DFT results

1. RbK2Au3As2 [R-3m, no. 166]: r²SCAN+rVV10 electron density-of-states effective mass 0.29 m0, N_c at 300 K 4e+18 cm⁻³, E_CB2 − E_CB1 0.73 eV, effective mass of holes 0.55 m0, hole DOS effective mass 1.1 m0, effective density of states for holes at T = 300 K 3.1e+19 cm⁻³